DFT results

* Hf6IrGa2 [P-62m], compare: mixture: BEEF-vdW against the same mixture relaxed again reaction energy for formation from competing phases with the BEEF-vdW functional 23 meV per atom